When TiTa₃C₂ in Pm, monoclinic is calculated with PBEsol+DMFT, the largest lasting moment of a d shell in the paramagnet is 0.081 μB, the largest instantaneous moment of a d shell is 1.537 μB and the mass enhancement of the quasiparticles is 1.035. We ran PBEsol+DMFT on In₂Ag₃NiAu₂ in C222, orthorhombic and found that its largest lasting moment of a d shell in the paramagnet is 0.178 μB, its largest instantaneous moment of a d shell is 0.976 μB and its mass enhancement of the quasiparticles is 1.361. We ran PBEsol+DMFT on SnAg₂Co₃ in C2/m, monoclinic and found that its largest lasting moment of a d shell in the paramagnet is 1.572 μB and its largest instantaneous moment of a d shell is 1.841 μB. We ran PBEsol+DMFT on ScIrCoAl in I-4m2 and found that its largest lasting moment of a d shell in the paramagnet is 0.113 μB, its largest instantaneous moment of a d shell is 1.413 μB and its mass enhancement of the quasiparticles is 1.292. When AlRuSc₂ in Fm3̄m, cubic is calculated with PBEsol+DMFT, the largest lasting moment of a d shell in the paramagnet is 0.074 μB, the largest instantaneous moment of a d shell is 1.464 μB and the mass enhancement of the quasiparticles is 1.055. We ran PBEsol+DMFT on Co2NiSi3P6 in C2 (at 8 GPa) and found that its largest lasting moment of a d shell in the paramagnet is 0.256 μB, its largest instantaneous moment of a d shell is 1.388 μB and its mass enhancement of the quasiparticles is 1.341. When body-centered cubic molybdenum is calculated with PBEsol+DMFT, the largest lasting moment of a d shell in the paramagnet is 0.004 μB, the largest instantaneous moment of a d shell is 1.748 μB and the mass enhancement of the quasiparticles is 1.100. When NiY in P2₁/m, monoclinic is calculated with PBEsol+DMFT, the largest lasting moment of a d shell in the paramagnet is 0.042 μB, the largest instantaneous moment of a d shell is 0.995 μB and the mass enhancement of the quasiparticles is 1.118. We ran PBEsol+DMFT on Ti₃SiC in Pm3̄m, cubic and found that its largest lasting moment of a d shell in the paramagnet is 0.188 μB, its largest instantaneous moment of a d shell is 1.610 μB and its mass enhancement of the quasiparticles is 1.194. When rock-salt TiC in Fm-3m is calculated with PBEsol+DMFT, the largest lasting moment of a d shell in the paramagnet is 0.051 μB, the largest instantaneous moment of a d shell is 1.485 μB and the mass enhancement of the quasiparticles is 1.036. We ran PBEsol+DMFT on ZrTiPt2Si2 in P-4m2 and found that its largest lasting moment of a d shell in the paramagnet is 0.017 μB and its largest instantaneous moment of a d shell is 1.565 μB. When Sr3HfTi2Pt6 in Cmmm is calculated with PBEsol+DMFT, the largest lasting moment of a d shell in the paramagnet is 0.155 μB, the largest instantaneous moment of a d shell is 1.573 μB and the mass enhancement of the quasiparticles is 1.080. We ran PBEsol+DMFT on Pd4Au3Al in I4/mmm and found that its largest lasting moment of a d shell in the paramagnet is 0.019 μB, its largest instantaneous moment of a d shell is 0.656 μB and its mass enhancement of the quasiparticles is 1.020. When V₂CSe₂ in R3̄m, rhombohedral is calculated with PBEsol+DMFT, the largest lasting moment of a d shell in the paramagnet is 0.101 μB, the largest instantaneous moment of a d shell is 1.768 μB and the mass enhancement of the quasiparticles is 1.182. When Ru₄Ca₃SrP₄ in I4mm, tetragonal is calculated with PBEsol+DMFT, the largest lasting moment of a d shell in the paramagnet is 0.057 μB, the largest instantaneous moment of a d shell is 1.413 μB and the mass enhancement of the quasiparticles is 1.047. We ran PBEsol+DMFT on Al₃CuNi₂ in P3̄m1, trigonal and found that its largest lasting moment of a d shell in the paramagnet is 0.030 μB, its largest instantaneous moment of a d shell is 0.922 μB and its mass enhancement of the quasiparticles is 1.099. We ran PBEsol+DMFT on W₃Ti₃Ge₂Si in P6̄2m, hexagonal and found that its largest lasting moment of a d shell in the paramagnet is 0.099 μB, its largest instantaneous moment of a d shell is 1.586 μB and its mass enhancement of the quasiparticles is 1.055. When Co₂CaGeP in I4mm, tetragonal is calculated with PBEsol+DMFT, the largest lasting moment of a d shell in the paramagnet is 0.198 μB, the largest instantaneous moment of a d shell is 1.378 μB and the mass enhancement of the quasiparticles is 1.352. We ran PBEsol+DMFT on Al₃Ir₂Fe in P4/mmm, tetragonal and found that its largest lasting moment of a d shell in the paramagnet is 0.298 μB, its largest instantaneous moment of a d shell is 1.607 μB and its mass enhancement of the quasiparticles is 1.343. We ran PBEsol+DMFT on O1-nickel dioxide in P3̄m1, trigonal (+1.5% uniaxial strain along [1-100]) and found that its largest lasting moment of a d shell in the paramagnet is 0.053 μB and its largest instantaneous moment of a d shell is 1.200 μB. When SnOsMn₂ in F4̄3m, cubic is calculated with PBEsol+DMFT, the largest lasting moment of a d shell in the paramagnet is 3.567 μB and the largest instantaneous moment of a d shell is 3.730 μB. When MoKCs₂BrF₅ in I4mm, tetragonal (+3% biaxial strain in the (001) plane) is calculated with PBEsol+DMFT, the largest lasting moment of a d shell in the paramagnet is 2.859 μB and the largest instantaneous moment of a d shell is 2.967 μB. When B2 MnNi in Pm3̄m, cubic (+3% uniaxial strain along [111]) is calculated with PBEsol+DMFT, the largest lasting moment of a d shell in the paramagnet is 3.674 μB and the largest instantaneous moment of a d shell is 3.799 μB. When Bi₂TiSc₃P₂ in P3m1, trigonal is calculated with PBEsol+DMFT, the largest lasting moment of a d shell in the paramagnet is 0.249 μB, the largest instantaneous moment of a d shell is 1.635 μB and the mass enhancement of the quasiparticles is 1.083.